- rhombohedral Zr4NaTe8 (R-3m, no. 166): r2SCAN meta-GGA modulus of elasticity in shear 13 GPa, modulus of elasticity in tension 33 GPa
- orthorhombic RhSrSb (Pnma, no. 62): r2SCAN meta-GGA calculated density 7.27 g/cm³, formation energy ΔE_cp relative to the most competing phases 59 meV/atom, atomisation energy per atom 4.08 eV/atom, total DOS at the Fermi energy 0.66 per eV per atom
- monoclinic Al4GeO8 (C2/m, no. 12), N interstitial (N_i): r2SCAN, against HSE06's band edges defect donor level below the conduction band edge 3.81 eV, acceptor energy level E_A measured from the top of the valence band 3.02 eV, distance of the deepest charge transition level from the closer band edge 2.93 eV
- Zn2Si2AsP3 (C2): r2SCAN+rVV10 atomic volume 19 Å³/atom
- monoclinic Al5Co4Si (C2/m, no. 12): r2SCAN meta-GGA magnetic moment 0.0 μB per atom
- orthorhombic PrO4N (Aem2, no. 39): r2SCAN+D4 formation enthalpy -1.8 eV/atom
- Na2Pb3S4 (R-3m): r2SCAN+rVV10 formation enthalpy -0.9 eV/atom
- rhombohedral InBiS2 (R-3m, no. 166): r2SCAN meta-GGA calculated density 6.13 g/cm³, formation energy ΔE_cp relative to the most competing phases 168 meV/atom, atomisation energy per atom 3.04 eV/atom, total DOS at the Fermi energy 0.00 per eV per atom
- tetragonal HgCuAgGeTe4 (I-4, no. 82), (123) facet: r2SCAN+rVV10 E_surf 0.5 J m⁻²
- TbCoC (P42/mmc), (102) surface: r2SCAN meta-GGA work function φ 3.5 eV
- α-Bi2Pd: r2SCAN+rVV10 magnetic moment 0.0 μB per atom
- Mn5Ga2Al (I4/mmm): r2SCAN meta-GGA average energy of a set of vacancies 1.34 eV
- triclinic Ti7MoC16O48 (P-1, no. 2), (1-10) facet: r2SCAN meta-GGA E_surf 0.7 J m⁻²
- orthorhombic Sr3OTe2 (Pnma, no. 62): r2SCAN meta-GGA calculated density 4.69 g/cm³, formation energy ΔE_cp relative to the most competing phases 51 meV/atom, atomisation energy per atom 4.43 eV/atom
- rhombohedral VCu3Te3Se (R3m, no. 160): r2SCAN+rVV10 energy separation to the next conduction band at the CBM 0.31 eV, minimum energy spacing between the highest and second-highest valence bands near the band edge 0.14 eV, m_h* along the lightest direction 0.39 m_0, maximum eigenvalue of the hole effective-mass tensor 0.72 m_0, energy separation between the VBM and the opposite-spin valence band edge 0.00 eV, splitting between the top two valence bands at the VBM 0.19 eV
- Cd2TeSe (P-4m2), (112) surface: r2SCAN meta-GGA non-dissociative CH4 adsorption energy with the r2SCAN functional -0.11 eV